GaN in P63mc, Si on Ga's site at the threading screw (c-type) dislocation, Burgers vector [0001], line along [0001], lowest core structure found, one defect per 10.4 Å of line by DFT-r2SCAN -> distance from Si to its nearest atom (at the core, charge +1) 1.74 Å, Löwdin charge of Si (at the core, charge +1) 1.46 e, distance of its best site from the core's centre (charge +1) 4.0 Å, excess Voronoi volume of its best site in the clean core (charge +1) -3.5 %
W in Im3̄m, no. 229, Si_W at the 1/2⟨111⟩ edge dislocation, 1/2⟨111⟩(110) slip system, dislocation line along ⟨112⟩, one defect every 7.7 Å along the dislocation by DFT-PBEsol -> distance from Si to its nearest atom (in the bulk) 2.73 Å, Löwdin charge of Si (in the bulk) -0.28 e
Cu in Fm3̄m, no. 225, Si_Cu at the 60° 1/2⟨110⟩ dislocation, 1/2⟨110⟩(111) slip system, dislocation line along ⟨110⟩, one defect every 7.6 Å along the dislocation by DFT-PBEsol -> distance from Si to its nearest atom (at the core) 2.38 Å, Löwdin charge of Si (at the core) -1.06 e, distance of its best site from the core's centre 3.5 Å, excess Voronoi volume of its best site in the clean core -2.9 %